Simulation summary

compound & case & theory & remark & lg(r$_{net}$ / s⁻¹) per site, competing pathways excluded, T = 150 °C & lg(r$_{net}$ / s⁻¹) per site, competing pathways excluded, T = 250 °C & lg(r$_{net}$ / s⁻¹) per site, competing pathways excluded, T = 350 °C \\
\hline
a-SiO$_{2}$ slab with 4.1 surface OH per nm² & reaction O-H* + AlMe3 → O-AlMe2* + CH4 (AlMe3 = trimethylaluminium) at a full inhibitor layer of (dimethylamino)trimethylsilane (bound by SiMe3(NMe2) + H* → SiC3H9* + C2H7N; 2.8 per nm²), 1.45 nm² periodic slab, gas held at 10 Pa & transition-state theory on optB88-vdW//r2SCAN+rVV10 & not checked against measurements; one patch of a glass that a learned potential made; the slab has a lower form; with estimated vibrations & -9.6 & -8.4 & -7.6 \\